Calculated properties

* Zn2OS [I-42d]: DFT-PBEsol cell volume per atom 15.0 Å3/atom